Simulation summary

An O atom (bonded to 3 In; 3.47 Å from the defect) at an O vacancy (charge +2; the missing O was bonded to 2 In and 1 Ga; nearest metals In at 2.5 Å, In at 2.6 Å, Ga at 2.9 Å, Ga at 3.1 Å and In at 3.5 Å) in amorphous In-Ga oxide (In:Ga = 3:1) was studied in r2SCAN meta-GGA (remark: not checked against measurements; a learned potential made the glass; without the cell's charged background, about 0.2 eV higher per unit of positive charge; with the core hole its sign may differ), where its initial-state O 1s core-level shift (CLS) from the mean O binding energy in the defect-free film equals -0.04 eV and its initial-state ΔBE(O 1s) vs. the same atom without the defect equals -0.04 eV.
Within r2SCAN meta-GGA, a germanium substitutional on indium in ZnInGaO4 (R3m, No. 160) (ordered model, charge +1) is found to have a distance between Ge and its 3 nearest O neighbours of 1.95 Å, a longitudinal force constant ΦL(Ge–O) for the 3 O atoms nearest to Ge of 4.0 eV/Å², a distance from Ge to each of its 4th through 6th closest O neighbors of 1.97 Å and a bond-stretching force constant k between Ge and its 4th through 6th closest O atoms of 3.1 eV/Å².
an O vacancy near the interface of amorphous SiO2 on amorphous InGaZnO4 (4.3 Å into the amorphous SiO2 from interface 2, at a site bonded to 2 Si) was studied in HSE06 hybrid DFT (remark: one site in one model), where its total spin magnetic moment (q = +2) equals 0.00 μB and its shortest Si-Si distance across the vacancy in charge state +2 equals 5.47 Å.
Ti randomly substituted for Al in Ti3Al (P63/mmc, No. 194) (6.2 per 100 lattice sites, or 25% of the Al sites) was studied in DFT (PBEsol), where its mass density equals 4.47 g/cm³ and its ΔV/V0 vs. the defect-free crystal with equal site count (uncertainty ≥ 0.5 percentage points) equals 1.0 %.